Computed values

Within DFT-HSE06, KTlHgSnTe4 [I222] is found to have a harmonic mean of the directional hole effective masses of 0.773 m_e and an alloy formation enthalpy from the I-42m parent compounds Tl₂HgSnTe₄ and K₂HgSnTe₄ of -3.234 meV atom⁻¹. orthorhombic Al₃Co₃Nb₂TaLi₃ [Imm2, No. 44] was studied in r2SCAN+rVV10 (remark: doubtful), where its harmonic mean of the directional hole effective masses equals 0.400 m_e. orthorhombic GeSeTe [I2₁2₁2₁, No. 24] was studied in HLE16 (remark: doubtful), where its harmonic mean of the directional hole effective masses equals 2.006 m_e. A two-dimensional structure of monoclinic BiSBr [P2₁/m, No. 11] (2-layer stack) was studied in r2SCAN+D3(BJ), where its harmonic mean of the directional hole effective masses equals 1.337 m_e. Within r2SCAN+D3(BJ), monoclinic CdCu₂GeSSe₃ [Cm, No. 8] is found to have a harmonic mean of the directional hole effective masses of 0.228 m_e. Within DFT-r2SCAN, monoclinic Cd₂Pb₂SnS₅ [Cm, No. 8] is found to have a harmonic mean of the directional hole effective masses of 0.400 m_e. rhombohedral LuFrSe₂ [R-3m, No. 166] was studied in mBEEF, where its harmonic mean of the directional hole effective masses equals 0.515 m_e. trigonal Mn₂MgO₈ [P-3m1, No. 164] was studied in LDA+U (remark: doubtful), where its harmonic mean of the directional hole effective masses equals 2.515 m_e. Within r2SCAN+D3(BJ), rhombohedral ThOHCl [R-3m, No. 166] is found to have a harmonic mean of the directional hole effective masses of 0.938 m_e. Within r2SCAN-L, orthorhombic Ga₃BP₄ [Amm2, No. 38] is found to have a harmonic mean of the directional hole effective masses of 0.330 m_e and an alloy formation enthalpy from the P42/mnm parent compounds GaP and BP of 146.7 meV atom⁻¹. Within DFT (LDA), 3R-Lu₂CCl₂ is found to have a harmonic mean of the directional hole effective masses of 0.899 m_e. rhombohedral HgCd₄STe₄ [R3m, No. 160] was studied in DFT-r2SCAN, where its harmonic mean of the directional hole effective masses equals 0.140 m_e. Within DFT-r2SCAN, monoclinic SnSrBaTe₃ [C2, No. 5] is found to have a harmonic mean of the directional hole effective masses of 0.694 m_e and an alloy formation enthalpy from the C2/c parent compounds Ba₂SnTe₃ and Sr₂SnTe₃ of 10.99 meV atom⁻¹. Within HISS, cubic K₂FrAs [Fm-3m, No. 225] (remark: doubtful) is found to have a harmonic mean of the directional hole effective masses of 0.413 m_e. SnAt2 [P63mc] was studied in rVV10, where its harmonic mean of the directional hole effective masses equals 0.330 m_e, its shear modulus (VRH average) equals 7.68 GPa, its Young's modulus E in the Hill approximation equals 20.17 GPa, its c11 equals 27.95 GPa and its c12 equals 13.16 GPa. Within DFT-PBEsol, monoclinic Hg₃Mg₂CaO₆ [C2/m, No. 12] is found to have a harmonic mean of the directional hole effective masses of 1.244 m_e, a shear modulus (VRH average) of 25.81 GPa, a Young's modulus E in the Hill approximation of 70.77 GPa, a highest Γ-point phonon frequency of the simulation cell of 662.5 cm⁻¹, an alloy formation enthalpy from the R-3m parent compounds MgHgO₂ and CaHgO₂ of 13.59 meV atom⁻¹ and a Poisson's ratio (Voigt–Reuss–Hill average) of 0.371.